rhombohedral Na4Tb3BiS8 [R-3m, rhombohedral] was studied in DFT (r2SCAN), where its energy above hull equals 0.0 meV/atom, its density equals 4.64 g/cm³ and its formation energy with spin-orbit coupling equals -1.803 eV/atom.